Calculated properties

| Compound | Symmetry | experiment | Theory | Remark | Result |
|---|---|---|---|---|---|
| CaMg5P4 | P-3m1 | - | DFT (LDA) | - | direction-averaged optical dielectric constant 8.758; directionally averaged long-wavelength refractive index 2.959 |
| zinc tin tungsten oxide ZnSnWO6 | No. 163 | - | DFT (PBEsol) | - | direction-averaged optical dielectric constant 5.766; directionally averaged long-wavelength refractive index 2.401; optical anisotropy Δn (n_e − n_o) -0.102 |
| aluminum molybdenum oxide Al2MoO6 | No. 136 | - | DFT (PBEsol) | doubtful | direction-averaged optical dielectric constant 5.794; directionally averaged long-wavelength refractive index 2.407 |
| magnesium zinc oxide MgZn5O6 | No. 12 | - | EV93 | - | direction-averaged optical dielectric constant 4.626; directionally averaged long-wavelength refractive index 2.151 |
| silver aluminum gallium sulfide Ag2AlGaS4 | No. 82 | - | DFT (PBEsol) | - | direction-averaged optical dielectric constant 6.722; directionally averaged long-wavelength refractive index 2.593 |
| Sr2SbBr | No. 166 | - | DFT (PBEsol) | doubtful | direction-averaged optical dielectric constant 6.991; directionally averaged long-wavelength refractive index 2.644 |
| Y2Sb4O8BrCl | No. 139 | - | DFT (PBEsol) | - | direction-averaged optical dielectric constant 6.605; directionally averaged long-wavelength refractive index 2.570 |
| CaB2SnO6 | No. 148 | refractive index 1.66 (nordenskiöldine, at 589 nm, along c), size of the birefringence 0.118 (nordenskioldine) | DFT (r2SCAN) | - | direction-averaged optical dielectric constant 3.092; directionally averaged long-wavelength refractive index 1.758; optical anisotropy Δn (n_e − n_o) -0.121 |
| Al2GaAsSb2 | No. 8 | - | DFT (PBEsol) | doubtful | direction-averaged optical dielectric constant 13.19; directionally averaged long-wavelength refractive index 3.631 |
| AgBO2 | C2/c | - | N12 | - | direction-averaged optical dielectric constant 3.447; directionally averaged long-wavelength refractive index 1.857 |
| KFr3BrCl3 | No. 38 | - | DFT (PBEsol) | - | direction-averaged optical dielectric constant 2.627; directionally averaged long-wavelength refractive index 1.621 |
| cadmium tin tungsten oxide CdSnWO6 | No. 102 | - | GAM | - | direction-averaged optical dielectric constant 5.129; directionally averaged long-wavelength refractive index 2.265; optical anisotropy Δn (n_e − n_o) 0.037 |
| strontium zinc oxide SrZnO2 | No. 166 | - | EV93 | - | direction-averaged optical dielectric constant 3.181; directionally averaged long-wavelength refractive index 1.784; optical anisotropy Δn (n_e − n_o) 0.161 |
| CdCaBaPAs | No. 36 | - | DFT (PBEsol) | doubtful | direction-averaged optical dielectric constant 10.78; directionally averaged long-wavelength refractive index 3.284 |
| lithium yttrium lutetium fluoride Li2YLuF8 | No. 82 | - | DFT (PBEsol) | - | direction-averaged optical dielectric constant 2.380; directionally averaged long-wavelength refractive index 1.543; optical anisotropy Δn (n_e − n_o) 0.033 |
| CdZnMg2S3Se | No. 38 | - | DFT (PBEsol) | - | direction-averaged optical dielectric constant 5.329; directionally averaged long-wavelength refractive index 2.308 |